When Rb$_{2}$PdF$_{6}$ [No. 225] is calculated with DFT-HSE06, the computed direct band gap is 4.58 eV. We ran r2SCAN+DMFT at 600 K with a fixed double counting on ZrCo4Al [F-43m] and found that its sensitivity of the electrical resistivity to a factor-of-ten decrease in the assumed scattering rate is 75 %. When rutile SnO$_{2}$ is calculated with r2SCANh, the ΔE$_{f}$ is -1.86 eV/atom. When it is measured, the formation enthalpy is -138.8 kcal/mol, or -2.006 eV/atom (rutile). When FeAl$_{3}$Si$_{2}$ [No. 108] is calculated with DFT-r2SCAN, the G is 84 GPa and the modulus of elasticity is 207 GPa. When In$_{6}$WO$_{12}$ [No. 148] is calculated with r2SCANh, of the electrons alone, at long wavelengths, the birefringence δ is 0.056 and the real part of the refractive index is 2.126. We ran r2SCAN+U on La$_{2}$NiZrO$_{6}$ [No. 14] and found that its G is 70 GPa and its modulus of elasticity is 183 GPa. We ran G0W0 from r2SCAN (with r2SCAN's spin-orbit coupling added) on HgCd$_{2}$Se$_{3}$ [No. 44] and found that its computed lowest direct energy gap at the G0W0 level including spin–orbit interaction is 0.84 eV and its computed E$_{g}$,dir − E$_{g}$ (G0W0+SOC) is 0.00 eV. We ran DFT-r2SCAN on ScPdSn [P-62c] and found that its volume is 19.4 Å³/atom. We ran DFT-r2SCAN on the (001) surface of LiHf3Si3 [C2/m] and found that its E$_{surf}$ is 1.59 J m-2. When Y$_{3}$ScS$_{6}$ [No. 146] is calculated with DFT-r2SCAN, the bulk modulus K is 78 GPa. When SrCu$_{3}$Sn$_{4}$O$_{12}$ [No. 204] is calculated with DFT-HSE06, the 4-phonon scattering normalised by total scattering for heat-transporting modes at 300 K (phonon Boltzmann equation, HSE06 hybrid DFT) is 4.7 %. We ran DFT-r2SCAN on Hf$_{2}$Mn$_{3}$Ir [No. 194] and found that its G is 86 GPa and its modulus of elasticity is 212 GPa. When TaOsSb [No. 216] is calculated with DFT-r2SCAN, the net magnetization is 0.00 μ_B/atom. We ran DD-r2SCANH with spin-orbit coupling on NaBiO$_{2}$ [No. 15] and found that its computed band gap is 2.70 eV. We ran DFT-r2SCAN on microcline (KAlSi$_{3}$O$_{8}$) and found that its ΔE$_{f}$ is -3.05 eV/atom. Experiment gives KAlSi3O8 (P-1) a formation enthalpy of -3970.8 kJ/mol (microcline, 298.15 K). We ran DFT-r2SCAN on KSnAs [No. 186] and found that its theoretical density is 4.07 g/cc, its E$_{hull}$ (compound itself excluded from the hull) is -38 meV per atom and its E$_{coh}$ per atom is 2.83 eV/atom. We ran DFT-HSE06 on Sc$_{2}$MoO$_{6}$ [No. 136] and found that its HSE06 lattice thermal conductivity in the a direction at 300 K from the phonon BTE is 5.05 W/mK, its lattice thermal conductivity along the b axis at 300 K from the Boltzmann transport equation with HSE06 is 5.05 W/mK, its lattice part of the thermal conductivity parallel to c at 300 K (Boltzmann transport theory, HSE06 hybrid DFT) is 5.09 W/mK, its κ-weighted median phonon MFP (HSE06, BTE, 300 K) is 7.9 nm, its mean phonon thermal conductivity κ$_{ph}$ at 300 K for isotopically pure material (Boltzmann transport, HSE06) is 5.11 W/mK and its 4-phonon scattering normalised by total scattering for heat-transporting modes at 300 K (phonon Boltzmann equation, HSE06 hybrid DFT) is 15.2 %. We ran r2SCAN, with a whole hole on NiSeO$_{4}$ [No. 63] and found that its absorption cross-section at the first O K-edge peak with a full core hole is 1.554 Mb, its position of the first O K-edge XANES peak (full core hole) is 531.81 eV, its position of the first maximum in the first derivative of the full-core-hole O K-edge XAS spectrum is 531.3 eV and its O K-edge XANES main peak position with a full core hole is 531.8 eV. When CaAg2S2 [P-3m1] is calculated with AMSET without the carriers' screening of phonons (r2SCAN's bands fitted to HSE06's, with spin-orbit coupling), the AMSET electron drift mobility at T = 600 K is 48 cm²/(V s), the AMSET-calculated power factor (PF) at 600 K, maximised over electron concentration is 3.0 μW/(cm K²), the AMSET-predicted Seebeck coefficient α at 600 K for 10¹⁹ cm⁻³ electron doping is -201 μV/K, the peak n-type ZT at 600 K with an assumed lattice thermal conductivity is 0.15, the AMSET electron mobility along the second-best axis at 600 K is 44 cm²/(V s) and the 1/τ$_{POP}$ (electrons, pure crystal, 600 K) is 148.2 per ps. When In2TeS4 [C2/m] is calculated with DFT-r2SCAN, the ΔE$_{f}$ is -0.48 eV/atom. When CaAs$_{2}$P [No. 2] is calculated with DFT-r2SCAN, the theoretical density is 4.09 g/cc, the E$_{hull}$ (compound itself excluded from the hull) is 5 meV per atom, the E$_{coh}$ per atom is 3.50 eV/atom and the Fermi-level density of states is 0.01 per eV per atom. When MnSiO$_{3}$ clinopyroxene is calculated with Boltzmann equation in r2SCAN+U (remark: without scattering by spins), the lattice thermal conductivity anisotropy κ$_{max}$/κ$_{min}$ at 300 K (r2SCAN+U, BTE) is 2.15, the κ$_{lat}$ along the lowest-conductivity axis (T = 300 K, BTE, r²SCAN+U) is 2.69 W/mK and the mean phonon thermal conductivity κ$_{ph}$ at 300 K calculated using r2SCAN with a Hubbard U correction is 3.76 W/mK. When Cu$_{2}$Mg(PO$_{4}$)$_{2}$ [No. 14] is calculated with Slack's formula on r2SCAN+U's elastic constants, the κ$_{lat}$ at 300 K from Slack's equation is 3.79 W/mK. When TbNb$_{2}$Fe$_{9}$ [No. 166] is calculated with r2SCAN+DMFT at 600 K with a fixed double counting, paramagnetic, with an assumed rate for phonons, the dc resistivity ρ at T = 600 K (DMFT) is 90 μΩ cm.